Computed values

According to PBEsol ΔSCF on r²SCAN+rVV10 geometries, a surface Ti atom (bonded to 7 Si, and to N of the adsorbate; level with the adsorbate-free surface's top heavy atom) beside intact adsorbed NH2 on bare C54-TiSi2(001) (coverage 0.64 per nm²) (remark: its lab check passed, but had no case like this; the thin slab distorts; the surface is metastable, as it has a lower form; its calibration, in a metal, may not carry over) has a core-level Ti 2p3/2 binding energy (from the Fermi level, calibrated to one measured line) of 453.91 eV. At the PBEsol ΔSCF on r²SCAN+rVV10 geometries level, a surface Ti atom (bonded to 5 N, and to O of the adsorbate; 0.1 Å below the adsorbate-free surface's top heavy atom; one of 2 alike) beside reacted CF3COOH (split into C2F3O2 (on Ti) and H (on N)) on pristine TiN (100) facet (at a coverage of 0.86/nm²) (remark: its lab check passed, but had no case like this; its calibration, in a metal, may not carry over; other products may be lower) shows a core-level Ti 2p3/2 binding energy (from the Fermi level, calibrated to one measured line) of 454.93 eV.